## Pd₂CaP₂ [I4/mmm]
r2SCAN results
B0: 122 GPa